{"compound": "Sn6SSe5", "space_group": "Amm2", "system": "-1% biaxial strain in the (001) plane", "method": "rev-vdW-DF2", "V/N [Å³ per atom]": 26}
{"compound": "Na2HgI4", "space_group": "No. 82", "system": "biaxially strained by +1% in the (001) plane", "method": "PBEsol", "me* [m_e]": 0.40}
{"compound": "L10 FeNi", "space_group": "P4/mmm", "method": "PBE+rVV10L", "density of states within about 0.2 eV of the Fermi energy [states/eV per atom]": 0.633, "average Fermi velocity [10⁵ m/s]": 4.659, "electron spin polarization in an energy window around EF [%]": -42.22, "largest local magnetic moment (spin contribution) [μB]": 2.612, "measured": "Fe0.5Ni0.5 (alloy, Fm-3m): ordered moment = 2.54 μB (single crystal, for Fe, 300 K, disordered, neutron scattering)"}
{"compound": "MnFePt2", "space_group": "No. 119", "system": "uniaxial strain ∥ [001]: -1.5%, transverse dimensions constant", "method": "PBE", "density of states within about 0.2 eV of the Fermi energy [states/eV per atom]": 0.714, "average Fermi velocity [10⁵ m/s]": 3.148, "electron spin polarization in an energy window around EF [%]": 54.94, "largest local magnetic moment (spin contribution) [μB]": 3.474, "strain energy [meV per atom]": 2.712, "stress along the uniaxial loading direction (positive for tension) [GPa]": -3.856}
{"compound": "TlGaTi2S6", "space_group": "No. 25", "system": "biaxially strained by -0.8% in the (001) plane", "method": "PBEsol", "remark": "doubtful: the gap is so narrow that the bands may be inverted", "me* [m_e]": 0.74}
{"compound": "CrO3", "space_group": "Ama2", "system": "-0.8% biaxial strain in the (010) plane", "method": "PBE+D3(BJ)", "strain energy [meV per atom]": 0.491, "avg. in-plane stress (+ = tension) [GPa]": -0.473}
{"compound": "KBiF4", "space_group": "No. 166", "method": "PBEsol", "V/N [Å³ per atom]": 17}
{"compound": "Ga2PAs", "space_group": "No. 156", "method": "LDA", "directionally averaged hole effective mass (harmonic mean) [m_e]": 0.178}
{"compound": "PtCuTi", "space_group": "F-43m", "method": "MACE-MPA-0 (machine-learned potential)", "lowest Γ-point phonon frequency excluding acoustic modes (imaginary reported as negative) [cm^-1]": 107.7}
{"compound": "InGaS2", "space_group": "No. 187", "method": "PBEsol+D3", "directionally averaged hole effective mass (harmonic mean) [m_e]": 0.332}
{"compound": "WMo3SeTe7", "space_group": "No. 6", "system": "biaxially strained by +2.4% in the (001) plane", "method": "rev-vdW-DF2", "remark": "doubtful", "strain energy [meV per atom]": 12.24}
{"compound": "VPtTe4", "space_group": "P2/m", "method": "PBE+D3(BJ)", "density of states within about 0.2 eV of the Fermi energy [states/eV per atom]": 0.581, "electron spin polarization in an energy window around EF [%]": 45.22, "largest local magnetic moment (spin contribution) [μB]": 1.611}
{"compound": "PbHg3Se2Te2", "space_group": "Pm", "method": "LDA", "formation energy [eV atom⁻¹]": -0.2}
{"compound": "LiC", "space_group": "No. 71", "system": "biaxially strained by -2% in the (001) plane", "method": "GLLB-SC", "directionally averaged hole effective mass (harmonic mean) [m_e]": 1.957}
{"compound": "Pb7S4Se3", "space_group": "R-3m", "system": "+0.75% uniaxial strain along [0001]", "method": "PET-OMat-S (machine-learned potential)", "strain energy [meV per atom]": 0.196, "stress along the uniaxial loading direction (positive for tension) [GPa]": 0.302}
{"compound": "MnSb2FeO6", "space_group": "C2/c", "method": "r2SCAN", "magnetic moment per atom [μB/atom]": 0.1}